DFT results

Compound  Space group  Functional  Remark  Formation energy [eV per atom]  experimental value
rhombohedral ordered Ga0.75Al0.25As0.25Sb0.75  R3m  HSE06 hybrid DFT  doubtful: it includes the strain energy of another functional's geometry  -0.29  -
RhCuF6  Cm  OFR2  doubtful: it includes the strain energy of another functional's geometry  -1.47  -
Y3Pd4As4  Immm  HSE06 hybrid DFT  -  -1.21  -
Co3Ag2Cu2  C2/m  HSE06 hybrid DFT  doubtful  0.05  -
CaNi3CuB  P6/mmm  OFR2  -  -0.35  -
orthorhombic Mg6ZnAl  Amm2  MACE-MPA-0 (machine-learned potential)  -  -0.01  -
monoclinic In3Te4  C2/m  DFT (PBEsol)  -  -0.24  -
NbMo3Se6Te2  P3m1  OFR2  doubtful: it includes the strain energy of another functional's geometry  -0.66  -
orthorhombic CaLaGeSn  Amm2  HSE06 hybrid DFT  -  -0.77  -
trigonal PdV7Ge4  P-3m1  DFT (PBEsol)  -  -0.29  -
rhombohedral CaNi4Ga3  R-3m  vdW-DF-cx  doubtful: it includes the strain energy of another functional's geometry  -0.32  -
Ti5WPt4  P4/mmm  DFT (PBEsol)  -  -0.71  -
monoclinic AlSbSe  P2_1/m  MS2  doubtful: it includes the strain energy of another functional's geometry  -0.51  -
rhombohedral Ge4Sn3Se2Te5  R3m  PET-OMat-S (machine-learned potential)  -  -0.20  -
Ba2PbScTi2O9  P-3m1  r2SCAN meta-GGA  -  -3.01  -
cubic CrIr2Ge  Fm-3m  HSE06 hybrid DFT  doubtful: it includes the strain energy of another functional's geometry  -0.27  -
VTiMoS6  P3m1  MS0  doubtful: it includes the strain energy of another functional's geometry  -0.99  -
tetragonal Fe6AlSi  P4/mmm  r2SCAN meta-GGA  -  -0.19  -
tetragonal CrCu2  I4/mmm  PET-OMat-S (machine-learned potential)  -  0.31  -
orthorhombic Ti2CrIr2CuGa2  Fmm2  r2SCAN meta-GGA  -  -0.52  -
tetragonal VTaMoMn  P4_2/mmc  r2SCAN meta-GGA  doubtful: a missing or small moment may come from starting with too little spin, or none  -0.03  -
hexagonal FeSi  P6/mmm  MACE-MPA-0 (machine-learned potential)  -  -0.29  FeSi (cubic, P213): formation enthalpy = -80.4 kJ/mol
tetragonal Ti4CrMoCo2  P4/mmm  LAK  doubtful: it includes the strain energy of another functional's geometry  -0.15  -
ScFeNiGe2  I-4m2  DFT (PBEsol)  -  -0.54  -
orthorhombic ZnGaSnSb3  Imm2  r2SCAN meta-GGA  -  -0.12  -
trigonal ordered MoTaS1.5Te2.5  P3m1  HSE06 hybrid DFT  doubtful: it includes the strain energy of another functional's geometry  -0.55  -
orthorhombic SrMg2O3  Immm  TM  doubtful: it includes the strain energy of another functional's geometry  -2.77  -
ZrAgSi2  P4/nmm  r2SCAN meta-GGA  -  -0.35  -
orthorhombic ordered Mg0.2Hg0.4Zn0.4Te  C222  DFT (PBEsol)  doubtful: it relaxed to a cell whose proportions differ from the given one's by over 8%  -0.36  -
YRh2GaGe  P4/nmm  SCAN  doubtful: it includes the strain energy of another functional's geometry  -1.02  -
tetragonal FeV2InN  P4/mmm  DFT (PBEsol)  -  -0.44  -
monoclinic Fe2Pt2Ni5  C2/m  MACE-MPA-0 (machine-learned potential)  -  -0.07  -